gaseous TeMe(vinyl), name: methyl(vinyl)tellurium / ωB97M-V//ωB97X-D3(BJ) (remark: the ion is at best metastable) / Te 5p character of the excess-electron orbital in the fragmented anion 87 % / C 2p character of the excess-electron orbital in the fragmented anion 12 % / r.m.s. radius of the captured electron's orbital in the anion after dissociation 1.9 Å